Computed values

Task: estimate the r2SCAN on PBEsol geometries result for an interstitial helium atom at a ⟨100⟩-type edge dislocation in Mo (molybdenum) in Im-3m (Burgers vector ⟨100⟩, line along ⟨011⟩, glide plane (011), one defect per 8.9 Å of line) (remark: this method missed its lab check in other metals).
Answer: binding energy to the dislocation (positive = attractive) 3.11 eV

Task: estimate the r2SCAN+rVV10 result for an MFM capacitor at V = 0 (film: Pca21 Hf0.5Zr0.5O2 (001), both electrodes: RuO2 (100) with O termination) (8 cation planes thick, ordered alloy, rutile RuO2 strained to fit the film, abrupt single-domain model, polarization counted from cubic fluorite, with 1/2 O removed and 1/2 F added for each outermost cation at its top interface, polarized toward the top interface) (remark: the same calculation in HSE06 missed its lab check; an electrode reconstructed).
Answer: electron SBH at the interface on the tail side of the polarization vector 3.61 eV, conduction-band offset from the electrode Fermi level (P toward the interface) 2.20 eV, p-type Schottky barrier with polarisation pointing away from the interface 0.99 eV and E_F − E_V at the interface that the polarisation points towards 2.40 eV

Task: estimate the G0W0@ωB97X-D3(BJ)//ωB97X-D3(BJ) result for gaseous BF3(py) (name: trifluoro(pyridine)boron).
Answer: IE of occupied level 7, numbered from the top with degenerate levels merged 14.6 eV, IE of occupied level 8, numbered from the top with degenerate levels merged 14.8 eV, IE of occupied level 9, numbered from the top with degenerate levels merged 15.5 eV, IE of occupied level 10, numbered from the top with degenerate levels merged 16.4 eV, IE of occupied level 11, numbered from the top with degenerate levels merged 16.9 eV and IE of occupied level 12, numbered from the top with degenerate levels merged 17.0 eV

Q: What does r2SCAN+rVV10 on rescaled r2SCAN geometries give for the point defect Cl_i in MoSi2 (molybdenum disilicide) in I4/mmm (most stable site, Cl taken from Cl2 gas) (remark: not checked against measurements)?
A: The energy of solution ΔE_sol (ZPE not included) is 8.12 eV and the heat of solution with the ZPE correction calculated in r2SCAN is 8.17 eV.